Simulation summary

According to DFT (r2SCAN), the (221) surface of Zr4PtGa (space group P4/mcc) has a surface energy of 1.88 J/m2.